Simulation summary

BGa4P5 [R3m, No. 160]; PET-OMAD-S (machine-learned potential); shear modulus (Hill average): 50.66 GPa; Young's modulus (Hill average): 127.8 GPa; elastic constant C11: 157.8 GPa; elastic constant C12: 56.63 GPa; elastic constant C13: 45.38 GPa; elastic constant C33: 194.2 GPa
ordered Sn0.2Ge0.7Si0.1 [P1, No. 1]; MACE-MPA-0 (machine-learned potential); shear modulus (Hill average): 30.05 GPa; Young's modulus (Hill average): 77.53 GPa; highest zone-centre vibration of the computed cell: 313.7 cm⁻¹; energy of mixing from Ge9Si and Sn9Si in the I-4 structure: 30.80 meV/atom; Poisson's ratio (Hill average): 0.290; Vickers hardness (empirical estimate): 4.538 GPa